DFT results

Formula; Space group; Theory; RI (long-wavelength limit); Optical dielectric constant; Real part of the complex refractive index at 589 nm; Optical birefringence (λ → ∞); Optical anisotropy Δn (589 nm); Threshold energy for direct absorption of 1 per micrometer [eV]
TiLiKS3; C2/c; r2SCAN shifted to the HSE06 gap; 2.39; 5.73; 2.84; 0.249; 0.623; 2.06